hBN with C on B(1,2) N(0,1) and O on N(0,2) and Be on B(1,1) at (−0.5, 0)% strain was studied in ΔSCF with r2SCAN, where its triplet energy relative to the ground state equals 2.93 eV.